First-principles data

When Cu2La2O2SeS (space group P4mm, No. 99) is calculated with DFT-r2SCAN, the magnitude of the O quadrupole coupling constant is 0.499 MHz, the position of the highest-frequency peak in the oxygen NQR spectrum is 0.149 MHz, the EFG V_zz (Se) is 1.93 ×10²¹ V/m², the asymmetry parameter of the electric field gradient at Se is 0.00, the EFG V_zz (S) is -2.50 ×10²¹ V/m² and the asymmetry parameter of the electric field gradient at S is 0.00.

We ran DFT-r2SCAN on Ti2Ta2C3 (space group C2/m) and found that its magnitude of the Ta quadrupole coupling constant is 1826 MHz and its position of the highest-frequency peak in the tantalum NQR spectrum is 390 MHz.

When Ti2Ir5Ge (space group Pbam) is calculated with DFT-r2SCAN, the magnitude of the Ge quadrupole coupling constant is 29.2 MHz and the position of the highest-frequency peak in the germanium NQR spectrum is 4.51 MHz.

We ran DFT-r2SCAN on Sr2AsO4Br (space group Pbcm, No. 57) and found that its magnitude of the Br quadrupole coupling constant is 33.6 MHz and its position of the highest-frequency peak in the bromine NQR spectrum is 17.9 MHz.